First-principles data

MgTe (magnesium telluride) in Fm-3m (under biaxial strain of +1% in the (001) plane) was studied in GGA-PBEsol, where its total energy per atom referenced to zero strain equals 1.499 meV per atom and its mean in-plane normal stress in the tension-positive convention equals 1.052 GPa.

Cd4HgTe5 in R3m (+3% shear strain between [11-20] and [0001]) was studied in r2SCAN meta-GGA, where its total energy per atom referenced to zero strain equals 1.205 meV per atom and its shear stress σs equals 0.364 GPa.

Al5C3N in P63mc (+0.5% uniaxial deformation along [11-20]) was studied in DFT-LDA, where its total energy per atom referenced to zero strain equals 0.243 meV per atom and its uniaxial stress (tension positive) equals 1.472 GPa.

Within GGA-PBEsol, Sn5SSe3Te in R3m (-1.5% uniaxial strain along [0001]) is found to have a total energy per atom referenced to zero strain of 0.959 meV per atom and a uniaxial stress (tension positive) of -0.732 GPa.

Within GGA-PBEsol, Rb2CdF4 in I4/mmm (under biaxial strain of +0.8% in the (001) plane) is found to have a total energy per atom referenced to zero strain of 0.575 meV per atom and a mean in-plane normal stress in the tension-positive convention of 0.589 GPa.

Ag4TeS7 in P1 (under biaxial strain of +1.2% in the (001) plane) was studied in PET-OMat-S (machine-learned potential), where its total energy per atom referenced to zero strain equals 0.907 meV per atom and its mean in-plane normal stress in the tension-positive convention equals 0.536 GPa.

YCuSnSe2S in Cc (under biaxial strain of +2.4% in the (100) plane) was studied in r2SCAN meta-GGA, where its total energy per atom referenced to zero strain equals 7.473 meV per atom and its mean in-plane normal stress in the tension-positive convention equals 1.990 GPa.

Within PBEsol+D3(BJ), Si3C in P-4m2 (under biaxial strain of +1.6% in the (001) plane) is found to have a total energy per atom referenced to zero strain of 4.041 meV per atom and a mean in-plane normal stress in the tension-positive convention of 3.131 GPa.

α-GeTe in R3m (+0.5% uniaxial strain along [1-100]) was studied in WC, where its total energy per atom referenced to zero strain equals 0.155 meV per atom and its uniaxial stress (tension positive) equals 0.380 GPa.

Bi3SbSe2Te4 in R3m (+0.75% uniaxial strain along [1-100]) was studied in rVV10, where its total energy per atom referenced to zero strain equals 0.274 meV per atom and its uniaxial stress (tension positive) equals 0.357 GPa.

Within MACE-MPA-0 (machine-learned potential), InAl4P5 in Imm2 (+4.5% shear strain between [100] and [001]) is found to have a total energy per atom referenced to zero strain of 7.857 meV per atom and a shear stress σs of 2.559 GPa.

tetragonal lead titanium oxide in P4mm (+1.5% shear, axes [001] and [100]) was studied in r2SCAN meta-GGA, where its total energy per atom referenced to zero strain equals 0.479 meV per atom and its shear stress σs equals 0.774 GPa.

Within r2SCAN meta-GGA, Rb2HfCl2I4 in C2/m (-1% uniaxial deformation along [100]) is found to have a total energy per atom referenced to zero strain of 0.261 meV per atom and a uniaxial stress (tension positive) of -0.226 GPa.

NiPdAg2O4 in P2/m (under biaxial strain of +1% in the (001) plane) was studied in r²SCAN+rVV10, where its total energy per atom referenced to zero strain equals 1.382 meV per atom and its mean in-plane normal stress in the tension-positive convention equals 1.788 GPa.

Within MACE-MPA-0+D3(BJ) (machine-learned potential), LaYMo2N6 in Pm (-1.2% uniaxial deformation along [001]) is found to have a total energy per atom referenced to zero strain of 0.644 meV per atom and a uniaxial stress (tension positive) of -1.117 GPa.

K2Li2SeTe in P4mm (+2.4% [110] uniaxial strain, lateral dimensions fixed) was studied in DFT-LDA, where its total energy per atom referenced to zero strain equals 2.301 meV per atom and its uniaxial stress (tension positive) equals 1.188 GPa.

MgCN2 (magnesium carbodiimide) in R-3m ((0001) plane strained biaxially by +2.25%, remaining dimensions unchanged) was studied in SevenNet-0 (machine-learned potential), where its total energy per atom referenced to zero strain equals 5.342 meV per atom and its mean in-plane normal stress in the tension-positive convention equals 3.256 GPa.

Within HSE06 hybrid DFT, Ga2Al5P4Sb3 in R3m (under biaxial strain of +4.5% in the (11-20) plane) is found to have a total energy per atom referenced to zero strain of 44.54 meV per atom and a mean in-plane normal stress in the tension-positive convention of 6.293 GPa.

VPt in P4/mmm (+2% uniaxial strain along [001], other dimensions held) was studied in PET-OMat-S (machine-learned potential), where its total energy per atom referenced to zero strain equals 6.122 meV per atom and its uniaxial stress (tension positive) equals 6.708 GPa.

AgGaGeSe4 in I-4 (+2.4% [100] uniaxial strain, lateral dimensions fixed) was studied in PET-OMat-S (machine-learned potential), where its total energy per atom referenced to zero strain equals 1.993 meV per atom and its uniaxial stress (tension positive) equals 0.968 GPa.

Within GGA-PBEsol, alpha-trisilicon tetranitride ((11-20) plane strained biaxially by +4.5%, remaining dimensions unchanged) (remark: doubtful: the cell isn't fully relaxed) is found to have a total energy per atom referenced to zero strain of 68.09 meV per atom and a mean in-plane normal stress in the tension-positive convention of 21.10 GPa.

Zn5S3Te2 in C2 (-3% uniaxial strain along [010]) was studied in GGA-PBEsol, where its total energy per atom referenced to zero strain equals 3.103 meV per atom and its uniaxial stress (tension positive) equals -1.430 GPa.

Within PET-OMAD-S (machine-learned potential), NaLiIn2Te4 in I-4 (+4.5% shear, axes [001] and [100]) is found to have a total energy per atom referenced to zero strain of 1.826 meV per atom and a shear stress σs of 0.378 GPa.

Within rVV10, W2Se3Te in P3m1 (under biaxial strain of +1.5% in the (0001) plane) is found to have a total energy per atom referenced to zero strain of 5.762 meV per atom and a mean in-plane normal stress in the tension-positive convention of 2.663 GPa.